At the rev-vdW-DF2 level, the Hf(NH2)F4* fragmentation step giving HfF4* + NH2* on a HfN(100) slab with an Hf/N mixed termination shows a Hf-N distance in the transition state (breaking bond) of 3.01 Å, a magnitude of the transition state's imaginary frequency (rigid slab) of 204 cm-1, a net Bader charge on the adsorbate in the transition state of -1.23 e and a zero-point correction to the forward barrier of -0.02 eV.